Calculated properties

Calculations on Ba$_{2}$GeO$_{4}$ (space group Pnma, orthorhombic) with r2SCANh, of the electrons alone, at long wavelengths yield a birefringence magnitude of 0.053 and a refractive index n of 1.833. When it is measured, the refractive index is 1.87 (orthorhombic, at 589 nm, greatest principal value).
Calculations on SiB$_{4}$O$_{8}$ (space group I$\bar{4}$, tetragonal) with DD-r2SCANH yield a calculated bandgap energy of 10.2 eV.
With HSE, we obtain for ZnSb2 (space group P21/c) a calculated min. direct gap of 0.88 eV and a D$_{calc}$ of 5.45 g/cm3.
Calculations on HgCd2ZnSe4 (space group P-42m) with r2SCAN+rVV10 yield an atomic volume of 27 Å^3/atom.